Simulation summary

crystal & system & theory & remark & result \\
\hline
amorphous SiO$_2$ surface bearing 4.1 OH per square nanometre & etch step (*O)3SiF + H2O(g) → (*O)2SiF(OH) + *OH (H2O breaking the Si-O back bond), four-coordinate silicon site, initial bond distances 1.59 Å to fluorine and 1.60, 1.63 and 1.63 Å to oxygen, 1.45 nm² cell & transition-state theory on ωB97M-V//r2SCAN+rVV10 & r2SCAN+rVV10 missed its lab check on barriers; one patch of a glass that a learned potential made; one site of one small amorphous model; the reference surface relaxed to a lower form; the surface is metastable, as it has a lower form & common logarithm of the reaction frequency per free site in s⁻¹ at 250 °C, gas supplied at 1 Torr -6.4; common logarithm of the reaction frequency per free site in s⁻¹ at 600 °C, gas supplied at 1 Torr -3.2; log10(k/s⁻¹) from the adsorbed state at 25 °C -12.7; log10(k/s⁻¹) from the adsorbed state at 250 °C -2.2; log10(k/s⁻¹) from the adsorbed state at 600 °C 3.3 \\
H-covered Si(110) & reaction SnCl2(g) + H* → SnHCl2* (insertion in a surface bond) at a surface Si atom, 1.25 nm² cell & transition-state theory on RPBE//r2SCAN+rVV10 & not checked against measurements & log10 of the number of barrier crossings per second per free site from the gas at 1 Torr and 400 °C -13.5; log10 of the number of barrier crossings per second per free site from the gas at 1 Torr and 600 °C -10.1; log10 of the number of barrier crossings per second per free site from the gas at 1 Torr and 800 °C -7.8; log10 of the number of barrier crossings per second per free site from the gas at 1 Torr and 1000 °C -6.3 \\